First-principles data

The reaction O-H* + O-Ti(NMe2)3* → (O)2Ti(NMe2)2* + HNMe2 (later ligand exchange; following O-H* + Ti(NMe2)4 → O-Ti(NMe2)3* + HNMe2; the grafted Ti is bonded to one O and one OH of the surface) on hydroxylated hexagonal La₂O₃(0001) surface with 10.0 OH/nm² (1.20 nm² cell) was studied in HSE06-D3(BJ)//r2SCAN+rVV10 (remark: r2SCAN+rVV10 missed its lab check on barriers), where its barrier height equals 0.25 eV and its reverse barrier from the adsorbed products equals 0.11 eV. A Zn atom (bonded to 4 O; 3.19 Å from the defect) at an O vacancy with one H 2.9 Å away (charge -1; as H on metal; the missing O was bonded to 4 Zn; the metals nearest to the vacant site are Zn at 1.1 Å, Zn at 1.6 Å, Zn at 2.2 Å, Zn at 3.2 Å and Zn at 3.3 Å) in In-Ga-Zn oxide (amorphous, 1:1:4 metal atomic ratio) was studied in r2SCAN (remark: such values missed their lab check; a learned potential made the glass; metals trap two of the electrons, and in HSE06 such forms are almost never as stable as charge +1; includes a lasting rearrangement of the glass), where its ⁶⁷Zn quadrupole coupling C_Q (eQV_zz/h) equals 21.3 MHz and its EFG tensor asymmetry equals 0.72. the scission of the Si-N bond of Si(NH₂)F₂-NHSiH₃ (a Si3N4 model cluster) by H₂PO₄⁻ in aqueous solution (3 further explicit waters, etchant at 1 mol/L, an alternative to the lowest path found, associative path) was studied in ωB97M-V/SMD//B3LYP-D4 (remark: this method missed its lab check; the vibrations don't confirm a saddle; ωB97M-V's Si-N barriers are far below those from measured etch rates), where its ΔG‡ at 25 °C (maximum rise in G from the reactants or any prior minimum) equals 33.3 kJ mol⁻¹. [Sr(C₂H₅O₇P₂)(H₂O)₇]− in water (dodecahedral, singlet, ligand bound by 1 phosphoryl O, protonated at alcohol O and phosphoryl O; ligand, in any protonation state: 1-hydroxyethane-1,1-diphosphonate) was studied in ωB97M-V/SMD//B3LYP-D4 with no outer waters, where its orbital energy of the HOMO equals -9.450 eV, its orbital energy of the possibly diffuse LUMO equals 0.454 eV, its continuum-model energy of solvation equals -579.4 kJ mol⁻¹ and its electric dipole moment μ (centre-of-mass origin) equals 38.36 D. Within HSE06, interstitial Li in ZnTe (space group F-43m) (remark: the carriers may be the host's own; a lower state may be missing; a further charge may be stable; this method missed its lab check) is found to have a stable dopant charge state q (the only one) of 1 e. Within PBEsol + defect scattering theory, C at a vacancy of Cu near Cu on Al's site in Al₃Cu₂ (space group No. 164) (replacing one 1a Al atom) (remark: not checked against measurements; may depend on the cell's size) is found to have an orientationally averaged specific residual resistivity (dilute limit) of 34.5 μΩ cm per at.%. Within PBEsol, Bi5/Pt(111) (unreacted with the surface) (remark: the same calculation in r2SCAN+rVV10 missed its lab check; a larger cell may hold a lower, longer shape) is found to have an energy of the heaped or upright form relative to the flat-lying form of 2.14 eV. Within LDA on r2SCAN+rVV10 geometries, a free-standing (110) film of 4 cation layers cut from rutile (P42/mnm) SnO2 (2×1 cell, with 4 HF taken up on each face per 43 Å² cell) (remark: not checked against measurements; some molecules are loosely bound and turn easily; sensitive to the arrangement of H) is found to have a magnitude of the vacuum potential step across the slab of 0.00 eV. Within r2SCAN + a Boltzmann size-effect model, Ta₃B₄ (space group No. 71) ((110) top surface, current in that plane and perpendicular to [1-10], single crystal with fully diffuse surfaces) (remark: not checked against measurements; its bulk resistivity comes from a calculation that missed its lab check) is found to have a square-wire resistivity at 295 K and 5 nm linewidth of 35.3 micro-ohm cm, a square-wire resistivity at 295 K and 10 nm linewidth of 23.1 micro-ohm cm and a square-wire resistivity at 295 K and 20 nm linewidth of 17.0 micro-ohm cm. Within HSE06-D3(BJ)//r2SCAN+rVV10 with a ωB97M-V cluster correction, the etch step (*Ge)2(*GeH)GeH + H2O(g) → (*Ge)2GeH(OH) + *GeH2 (H2O breaking the Ge-Ge dimer bond) on Ge(100)-2×1 with the dangling bond of every dimer atom saturated by one H (1.28 nm² cell) (remark: r2SCAN+rVV10 missed its lab check on barriers) is found to have a reaction barrier measured from the adsorbed initial state of 1.49 eV and an overall reaction barrier, taken as the greatest climb from any state to one after it of 1.49 eV. Within rev-vdW-DF2 on r2SCAN+rVV10 geometries, the reaction Ga-O + CH3OH → Ga-OCH3 + H-O of one molecule with one Ga-O bond in amorphous InGaZnO4 (at one 1.84 Å bond picked for a low product, with the attacked Ga bonded to 4 O, and the leaving O to 2 Ga and 1 Zn at angles of 111° and 123° to the bond) (remark: barely checked against measurements; a learned potential made the glass; other bonds change too; probably about 0.2 eV too low, to judge by coupled cluster on molecules; the search is unsure in glasses with a metal) is found to have a TS energy (relative to the isolated molecule and bare glass) of 1.49 eV. tetragonal HfO₂:Ti (P42/nmc, Ti at 12.5% of cations) (clamped to the polar phase's (111) plane at -2% biaxial strain, in its own lowest orientation, one quasi-random Hf28Ti4O64 cell) was studied in LDA (remark: the same calculation in r2SCAN+rVV10 missed its lab check; the tetragonal cell is distorted, and is tetragonal only on average), where its total energy relative to the ferroelectric orthorhombic (Pca2_1) film equals 11.0 meV per formula unit. A Ga atom (bonded to 4 O; 3.27 Å from the defect) at an O vacancy holding two H (charge +2; as one H on metal and a hydroxyl; the missing O was bonded to 2 In and 2 Zn; nearest metals Zn at 1.9 Å, In at 2.2 Å, In at 2.5 Å, Zn at 2.6 Å and Ga at 3.3 Å) in amorphous In-Ga-Zn oxide (In:Ga:Zn = 1:1:2) was studied in LAK on r2SCAN geometries (remark: such values missed their lab check; a learned potential made the glass), where its ⁷¹Ga quadrupole coupling C_Q (eQV_zz/h) equals 14.7 MHz. Within DD-r2SCAN, the (V_O–S_O) defect complex in beta-Ga₂O₃ (space group No. 12) (on the O site with 3 Ga neighbours at a mean 1.91 Å and the O site with 3 Ga neighbours at a mean 1.91 Å, net spin 1 μB at charge +1 and 0 μB at charge 0, in a metastable form at charge 0) (remark: one charge is never the lowest (negative U); one vibration describes it poorly; such values missed their lab check) is found to have a SHR in charge state +1, from the geometry of charge state 0 of 65, an effective mode energy in charge state +1, one-dimensional +1/0 configuration coordinate of 26 meV, a SHR in charge state 0, from the geometry of charge state +1 of 49 and an effective mode energy in charge state 0, one-dimensional +1/0 configuration coordinate of 23 meV. the gas-phase ligand-exchange reaction InF₃ + SiCl(CH₃)₃ → InClF₂ + SiF(CH₃)₃ was studied in r2SCAN-D4//ωB97X-D3(BJ) (remark: not checked against measurements), where its heat of reaction ΔH at 298 K equals -99.8 kJ mol⁻¹. Hf at the coincidence interface of Ru(0001) with β-Si3N4(0001) (most stable interstitial site, one solute atom per 1.58 nm², matched at 25:3 surface cells, rotated by 30°, Si3N4 strained by 2.6% and 2.6%) was studied in r2SCAN (remark: not checked against measurements; an idealized interface, with no sites tried inside the Si3N4), where its segregation energy relative to a substitutional site in bulk Ru (negative = favorable segregation) equals -1.87 eV. Within r2SCAN on HSE06 geometries, the (Ti_Hf–F_O) defect complex in polar orthorhombic HfO₂ (space group No. 29) (charge +2, spin 1/2, on the O site with 3 Hf at a mean 2.10 Å, about C1 symmetry, nucleus: O with 3 Hf at 2.05 to 2.17 Å, 2.78 Å from the atom with the most spin) (remark: the electron may be partly the host's own; in a test radical the isotropic part was over 25% off the all-electron value) is found to have an isotropic ¹⁷O HFCC of -6.05 MHz and an A_dip(¹⁷O) (A∥ = A_iso + 2A_dip) of -6.01 MHz. Al on Si's site next to interstitial H in alpha-quartz SiO2 (space group P3221) (net spin 0 μB at charge 0 and 1 μB at charge -1) was studied in HISS (remark: one charge is never the lowest (negative U); such values missed their lab check), where its reorganization energy in charge state 0, from the optimized geometry of charge state -1 equals 6.27 eV. Mg on B's site next to a vacancy of B in BN (space group F-43m) (charge -1, spin 1/2, about C1 symmetry, nucleus: B with 4 N at 1.53 to 1.58 Å, 1.53 Å from the atom with the most spin) was studied in HSE06 (remark: the ground state is unsure; in a test radical the isotropic part was over 25% off the all-electron value), where its isotropic ¹¹B hyperfine coupling constant equals -17.1 MHz and its A_dip(¹¹B) (A∥ = A_iso + 2A_dip) equals 3.00 MHz. Within r2SCAN+rVV10, a single B adatom on uncoated ZrN(100) (remark: this method missed its lab check on barriers; the program warned about an electronic state) is found to have a ΔE_hop, easy direction of 2.344 eV. Within r2SCAN with half a core hole, an O atom (neighbours In at 2.16 Å (which has 5 O), In at 2.17 Å (5 O), In at 2.21 Å (5 O), In at 2.22 Å (6 O)) in amorphous In2O3 (defect-free, quenched sample 6, 1 eV broadening, energy scale calibrated to ZnO's measured peak) (remark: such values missed their lab check; a learned potential made the glass) is found to have an oxygen K-edge XAS onset (0.25 Mb cross-section threshold) of 531.69 eV, an O K-edge XAS centroid (528–548 eV) of 538.16 eV, an energy of the 1st of 4 peaks in the oxygen K-edge X-ray absorption spectrum of 533.8 eV, an O K-edge NEXAFS peak energy (2nd peak out of 4) of 536.4 eV, a position of the 3rd of 4 oxygen K-edge X-ray absorption peaks of 538.7 eV and a 4th peak energy in O K-XANES (of 4 peaks) of 543.5 eV. Within r2SCAN, Mo substituting for Al at the coincidence interface of RuAl(110) with O-terminated α-quartz SiO2(0001) (most stable site, one solute atom per 1.26 nm², matched at 10:6 surface cells, rotated by 0°, SiO2 strained by 1.1% and -1%) (remark: an idealized interface, with no sites tried inside the SiO2; the partner has distorted; may not be fully relaxed; the host has moments that may be an artifact; the interface was relaxed in a higher electronic state) is found to have a shortest Mo-Ru distance from the solute of 2.43 angstrom, a shortest Mo-Al distance from the solute of 2.90 angstrom, a Bader charge of the Mo solute of 0.80 e and a Voronoi atomic volume of segregated Mo of 14.7 Å³. Within PBE0-D3(BJ) on r2SCAN+rVV10 geometries, the reaction Si-H + H2S → Si-SH + H2 of one molecule with one Si-H bond in hydrogenated amorphous silicon carbide (SiC:H) with 42% H (modelled as Si40C44H60) (at one 1.5 Å bond picked for a low transition state, with the attacked Si bonded to 1 H and 3 C, and the leaving H to 1 Si) (remark: barely checked against measurements; the glass is a bond-switching model; probably about 0.2 eV too low, to judge by coupled cluster on molecules) is found to have a TS energy (relative to the isolated molecule and bare glass) of 1.47 eV and an ETS − E(lowest state of the molecule beside the bond) of 1.62 eV. Within RPBE on rescaled r2SCAN geometries, decohesion between adjacent (001) planes in Pt₂Si (space group No. 139) (with a stepped cut in a cell of 5.58 × 5.58 Å) (remark: not checked against measurements) is found to have an ideal work of separation to form two relaxed surfaces in the most favorable configuration found with r2SCAN of 2.37 J/m2. the formation of [Cr(C₁₀H₁₂N₂O₈)]⁻ and 6 H₂O from aqueous [Cr(H₂O)₆]³⁺ and C₁₀H₁₂N₂O₈⁴⁻ (ligand, in any protonation state: ethylenediaminetetraacetate) was studied in PBE0-D3(BJ)/SMD//B3LYP-D4 with 12 explicit outer waters (remark: the same calculation in ωB97M-V/SMD missed its lab check; the method's mean absolute error on like measurements is 3.3 log units), where its lg K for complex formation at 25 °C equals 39.0. Ir self-diffusion along the coincidence interface of Ir(111) with Ta-terminated WC-type TaN(0001) (matched at 16:13 surface cells, rotated by 13.9°, TaN strained by 2.7% and 2.7%) was studied in r2SCAN (remark: this method missed its lab check; an idealized interface), where its E_f(V_Ir) equals 1.12 eV and its formation energy E_f of the Ir self-interstitial defect equals 4.15 eV. An O atom (bonded to 3 In; 3.00 Å from the defect) at an O vacancy (charge +2; the missing O was bonded to 3 In and 1 Ga; nearest metals In at 2.4 Å, In at 2.4 Å, Ga at 2.5 Å, In at 2.6 Å and Ga at 3.1 Å) in amorphous In-Ga-O with In:Ga = 1:1 was studied in r2SCAN (remark: not checked against measurements; a learned potential made the glass; includes a lasting rearrangement of the glass; without the cell's charged background, about 0.2 eV higher per unit of positive charge; with the core hole its sign may differ), where its initial-state contribution to the O 1s binding energy shift from the average over O atoms in the defect-free film equals -0.39 eV and its initial-state oxygen 1s core-electron binding energy minus that of the same atom without the defect equals 0.01 eV. An H atom (of a hydroxyl; nearest O at 0.965 and 2.69 Å; its O has Zn at 2.05 Å (which has 4 O), Zn at 2.13 Å (4 O), Zn at 2.47 Å (5 O)) at interstitial H (charge -1; as a hydroxyl; nearest metals Zn at 2.4 Å, Zn at 2.6 Å, Zn at 2.7 Å, Zn at 2.7 Å and Zn at 2.7 Å) in amorphous Ga-Zn-O with Ga:Zn = 1:5 was studied in LAK on r2SCAN geometries (remark: such values missed their lab check, which had only other elements; a learned potential made the glass; metals trap two of the electrons, and in HSE06 such forms are almost never as stable as charge +1; includes a lasting rearrangement of the glass), where its ²H C_Q equals 0.309 MHz and its EFG tensor asymmetry equals 0.02. An O atom (bonded to 2 Hf at 2.01 to 2.28 Å and 1 Zr at 2.09 Å; 3.2 Å from the defect's centre; 2.9 Å into the orthorhombic Hf0.5Zr0.5O2 from the interface) at an O vacancy (charge -2; 4.5 Å into the orthorhombic Hf0.5Zr0.5O2 from the interface) in a stack of o-phase Hf₀.₅Zr₀.₅O₂(100) on an amorphous SiO₂ layer was studied in HSE06 ΔSCF (remark: atoms' shifts narrowly missed their lab check; one small model of the interface; the alloy is an ordered stand-in), where its change in the same atom's O 1s binding energy on introducing the defect equals -0.40 eV. a shorted FeCAP made of (001)-oriented Pca21 Hf₀.₅Zr₀.₅O₂ and (111)-oriented, nitrogen-terminated TiN electrodes (8 cation planes thick, ordered alloy, rock-salt TiN strained to fit the film, abrupt single-domain model, polarization counted from cubic fluorite, with 1/2 H added for each outermost cation at its top interface, polarized away from the top interface, planes counted from the interface that the polarization points away from) was studied in r2SCAN+rVV10 (remark: not checked against measurements; an electrode reconstructed), where its mean QTAIM charge of the cations in cation plane 1 equals 2.63 e, its mean QTAIM charge of the cations in cation plane 2 equals 2.66 e, its mean QTAIM charge of the cations in cation plane 3 equals 2.66 e, its mean QTAIM charge of the cations in cation plane 4 equals 2.66 e, its mean QTAIM charge of the cations in cation plane 5 equals 2.67 e and its mean QTAIM charge of the cations in cation plane 6 equals 2.67 e. Within HSE06-D3(BJ)//r2SCAN+rVV10, the reaction PH2C(CH3)3(g) → PHC(CH3)3* + H* (dissociative adsorption) at the two atoms of one dimer (bare As and bare As) on clean AlAs(001)-c(4×4)β (the dimer is the middle one of its block, 1.28 nm² cell) (remark: not checked against measurements; other bonds change too) is found to have a ΔE_rxn (separated reactants → product) of 0.74 eV. An H on metal at an O vacancy holding one H (charge +1) in In-Ga-Zn oxide (amorphous, 5:1:6 metal atomic ratio) was studied in HSE06 on r2SCAN geometries (remark: such values missed their lab check, which had only other elements; a learned potential made the glass; some sites include a lasting rearrangement of the glass), where its mean magnitude of the nuclear quadrupole coupling constant C_Q of ²H over the 6 sites bonded to 1 In and 1 Zn equals 0.049 MHz.